{"formula": "Cu", "sg": "Fm-3m", "case": "(111) cleavage with Ru replacing Cu atoms at the fracture plane, 18.09 Ru atoms/nm² (1 per primitive in-plane cell), charge-neutral supercell, cleaved between atomic layers 2.06 Å apart", "xc": "r2SCAN meta-GGA", "remark": "not checked against measurements", "change in work of separation per Ru solute atom vs. the undoped crystal, without surface relaxation [eV]": 0.18, "ideal cleavage strength (rigid separation) [GPa]": 27.5, "relative shift of the maximum traction from the pure-crystal value [%]": 23.7}